{"compound": "Sr3ZnSb2O9", "space_group": "P-3m1", "method": "HSE06", "computed least direct gap [eV]": 2.67, "computed band gap with spin-orbit coupling [eV]": 2.50, "computed least direct gap with spin-orbit coupling [eV]": 2.66}